DFT results

vanadium technetium boride VTcB$_{2}$ (space group I4$_{1}$md, tetragonal) by PBEsol+Gutzwiller -> mass enhancement by the Gutzwiller approximation 1.08, electronic heat capacity coefficient γ by the Gutzwiller approximation, per formula unit 5.0 mJ/(mol K²), root-mean-square local moment along one axis by the Gutzwiller approximation, on the most magnetic site 1.70 μB
Na3Fe2N4 (space group Pnma) by PBEsol+Gutzwiller -> mass enhancement by the Gutzwiller approximation 1.13, electronic heat capacity coefficient γ by the Gutzwiller approximation, per formula unit 16.3 mJ/(mol K²), root-mean-square local moment along one axis by the Gutzwiller approximation, on the most magnetic site 1.69 μB
CaLaNi10 (space group P6/mmm), u: 8.5 by PBEsol+Gutzwiller with U = 8.5 eV -> mass enhancement by the Gutzwiller approximation 1.27, electronic heat capacity coefficient γ by the Gutzwiller approximation, per formula unit 50.5 mJ/(mol K²), root-mean-square local moment along one axis by the Gutzwiller approximation, on the most magnetic site 1.14 μB